transition-state theory on RPBE gives a single Mo adatom on Al(111) with 0.25 ML Mn substituted into the top layer (remark: not checked against measurements; the search for paths was incomplete; a lower route may have been missed; the adatom is metastable, as it's lower once it enters or rearranges the surface; the adatom is partly embedded, or the surface buckles under it; the added element's arrangement is assumed; the prefactor is assumed, and may be tenfold off) a rate constant k_ex(25 °C) per path for exchange with a surface atom of 3.6e+06 s⁻¹, a rate constant k_ex(100 °C) per path for exchange with a surface atom of 8.1e+07 s⁻¹, a rate constant k_ex(250 °C) per path for exchange with a surface atom of 3e+09 s⁻¹ and a rate constant k_ex(400 °C) per path for exchange with a surface atom of 2.4e+10 s⁻¹.